Calculated properties

Q: What does r²SCAN molecular dynamics give for a recoiling Sb atom in Sb2Te3 (tetradymite structure, bonded to 6 Te, 140-atom cell at 0 K, at r2SCAN+rVV10's lattice, kicked about 3° off the line of one of its bonds, away from that neighbour, 3° from pointing at a bonded neighbour, 127° from the c axis, on a line that passes 0.2 Å from the Te atom 3.2 Å ahead) (remark: not checked against measurements; from the kinematics of one head-on collision with a free atom)?
A: The kinematic threshold energy Eth of incident Xe ions for any lasting lattice damage is 21.6 eV and the minimum electron kinetic energy to reach the recoil threshold for any residual lattice damage is 708 keV.